DFT results

When a (2-1-13) slab of SnMgBi2O6 in R3, #146 is calculated with DFT-r2SCAN, the γ_surf is 0.9 J m-2.